{"compound": "MnCu2GeS4", "space_group": "Pmn2_1, orthorhombic", "system": "neutral Ge_{Mn} center, 32-atom cell", "method": "r2SCAN+rVV10", "net spin magnetic moment per cell [Bohr magnetons]": 15, "largest on-site spin moment [Bohr magnetons]": 4.284}
{"compound": "Cd3Mg2S5", "space_group": "Imm2, orthorhombic", "system": "(100)-oriented surface, 8.1 Å film", "method": "HISS+SOC", "electron affinity [eV]": 3.48}